Computed values

anhydrite (calcium sulphate) (Cmcm) by DFT-r2SCAN → calculated largest spacing between adjacent energy levels near the Fermi level 6.918 eV, calculated electronic gap between occupied and empty levels 6.918 eV
TiZrO4 (I-4m2) by DFT-PBEsol → volume 12.8 Å^3/atom
trigonal In4GaSc3N8 (P3m1), neutral V(N) (site 7 of 8), 48-atom cell by rev-vdW-DF2 → calculated largest spacing between adjacent energy levels near the Fermi level 0.501 eV, calculated electronic gap between occupied and empty levels 0.000 eV
rhombohedral AgCu3O2(0001) surface (R-3m), 6.1 Å film by DFT-PBE → EA 4.44 eV
tetragonal PtNi3Al4(110) surface (P4/mmm), 10.2 Å film by r2SCAN+rVV10 → vacuum work function 4.91 eV
orthorhombic Hf2Nb3(010) surface (Fmmm), 7.4 Å film by DFT-PBE → E_surf 1.72 J/m²
MgFeF4, (100) film, about 10 Å thick ({110} on the underlying tetragonal axes), with H for the outermost F by revPBE → calculated band gap 0.00 eV
cubic Cs2YAgF6(110) surface (Fm-3m), 6.6 Å film by r2SCAN+D3(BJ) (remark: doubtful: it includes the strain energy of another functional's geometry) → E_surf 0.39 J/m²
monoclinic Zn2As3I(001) surface (C2/c), 3.9 Å film by HSE06@PBE → ionization potential (IP) 5.43 eV
CoNiAs2 (P-3m1), (11-20) surface, 9.0 Å film by DFT-PBE → E_surf 1.00 J/m²
tetragonal NbH (niobium monohydride) (I4/mmm) by WC → D(E) averaged from about 0.2 eV below to about 0.2 eV above E_F 0.533 states/eV per atom, average v_F 4.749 10⁵ m/s
wurtzite InAs (P63mc), (10-10) surface, 7.4 Å film by PET-OMat-S (machine-learned potential) → E_surf 0.39 J/m²; vs measured: InAs (F-43m): surface energy 0.43 J/m² (single crystal, (110) face, indentation)